First-principles data

## moganite (SiO$_{2}$) in C2/c
HSE06+BSE results
binding energy of the lowest direct exciton: 1.071 eV
refractive index at 589 nm with excitons: 1.582
experiment: SiO2 (amorphous): refractive index 1.46 (infrared); SiO2 (α-quartz, P3121): exciton binding energy 0.6 eV (single crystal, approximate, absorption edge minus first exciton peak)

## Ca2In2S5 in P-3m1, sheet, 1 layer
HSE06+BSE results
binding energy of the lowest direct exciton: 0.458 eV
energy of the lowest bright exciton: 1.465 eV

## HfSe$_{2}$ in R$\bar{3}$m, freestanding sheet, 1 layer
HSE06+BSE results
binding energy of the lowest direct exciton: 0.513 eV
energy of the lowest bright exciton: 1.652 eV

## MoSTe in Pmmn, freestanding sheet, 1 layer
HSE06+BSE results
binding energy of the lowest direct exciton: 0.471 eV
energy of the lowest bright exciton: 1.325 eV

## CaZrGe$_{2}$O$_{7}$ in C2
HSE06+BSE results
binding energy of the lowest direct exciton: 0.630 eV
energy of the lowest bright exciton: 5.345 eV
refractive index at 589 nm with excitons: 1.940

## CdZnS2 in Pmc21, (110) surface, 3.4 Å film
HSE06+BSE results
binding energy of the lowest direct exciton: 1.186 eV
energy of the lowest bright exciton: 2.189 eV

## TiP$_{2}$S$_{6}$ in R3, freestanding sheet, 1 layer
HSE06+BSE results
binding energy of the lowest direct exciton: 0.853 eV
energy of the lowest bright exciton: 1.547 eV

## Zr$_{2}$HfSiO$_{8}$ in I$\bar{4}$
HSE06+BSE results
binding energy of the lowest direct exciton: 0.798 eV
refractive index at 589 nm with excitons: 2.200

## beta-Si3N4 in P63/m
HSE06+BSE results
binding energy of the lowest direct exciton: 0.561 eV
refractive index at 589 nm with excitons: 2.043
experiment: refractive index 2.02 (β, single crystal, at 589 nm, in the basal plane, immersion); Si3N4 (γ (spinel type), Fd-3m): exciton binding energy 0.6 eV

## Si$_{4}$AsN$_{3}$O$_{2}$ in P1
HSE06+BSE results
binding energy of the lowest direct exciton: 0.722 eV
energy of the lowest bright exciton: 4.168 eV
reflectance at 589 nm: 14.11 %
refractive index at 589 nm: 2.204

## Y$_{2}$O$_{2}$BrI in P4mm, freestanding sheet, 1 layer
HSE06+BSE results
binding energy of the lowest direct exciton: 0.795 eV
energy of the lowest bright exciton: 3.988 eV

## Mo$_{2}$S$_{3}$Te in C2/m, freestanding sheet, 1 layer
HSE06+BSE results
binding energy of the lowest direct exciton: 0.515 eV
energy of the lowest bright exciton: 1.570 eV

## Cs$_{2}$NH$_{5}$ in Cm
HSE06+BSE results
binding energy of the lowest direct exciton: 0.872 eV
energy of the lowest bright exciton: 3.103 eV
refractive index at 589 nm with excitons: 1.995

## KCN$_{5}$O$_{2}$ in Cc
HSE06+BSE results
binding energy of the lowest direct exciton: 3.776 eV
energy of the lowest bright exciton: 2.790 eV

## HfTeHI in R3m, freestanding sheet, 1 layer
HSE06+BSE results
binding energy of the lowest direct exciton: 0.677 eV
energy of the lowest bright exciton: 1.952 eV

## LuTeH (11$\bar{2}$0) surface in P$\bar{6}$m2, 3.9 Å film
HSE06+BSE results
remark: doubtful
binding energy of the lowest direct exciton: 0.702 eV

## Br$_6$CdRbSb in P312
HSE06+BSE results
binding energy of the lowest direct exciton: 0.794 eV
energy of the lowest bright exciton: 3.000 eV
refractive index at 589 nm with excitons: 2.316

## Al$_{2}$S$_{3}$ (100) surface in C2/m, 7.4 Å film
G0W0+BSE results
binding energy of the lowest direct exciton: 0.803 eV
energy of the lowest bright exciton: 3.315 eV

## Hf$_{3}$SnO$_{8}$ in P2
HSE06+BSE results
binding energy of the lowest direct exciton: 0.650 eV
energy of the lowest bright exciton: 4.965 eV
refractive index at 589 nm with excitons: 2.091

## I6Li2Pd in P-31m, no. 162, two-dimensional crystal, 1 layer thick
HSE06+BSE results
binding energy of the lowest direct exciton: 1.090 eV
energy of the lowest bright exciton: 0.698 eV

## CsZnTlF$_{4}$ in Fmm2
HSE06+BSE results
binding energy of the lowest direct exciton: 0.907 eV
refractive index at 589 nm with excitons: 1.808

## Ag2BeI4(101) surface in I-42m, no. 121, slab thickness = 5.6 Å
HSE06+BSE results
binding energy of the lowest direct exciton: 1.266 eV
energy of the lowest bright exciton: 2.719 eV

## Au$_{2}$BrI in P4$_{2}$cm, freestanding sheet, 1 layer
HSE06+BSE results
binding energy of the lowest direct exciton: 0.888 eV
energy of the lowest bright exciton: 2.571 eV

## BiSeBr in P6$_{3}$mc, freestanding sheet, 2 layers
HSE06+BSE results
binding energy of the lowest direct exciton: 0.350 eV
energy of the lowest bright exciton: 1.809 eV